DFT results

[r2SCAN meta-GGA] ZnY4Se3 (I4/mmm, No. 139): bulk modulus B = 74 GPa
[r2SCAN meta-GGA] Ca4Li2Si4O13 (P-1, No. 2): bulk modulus B = 61 GPa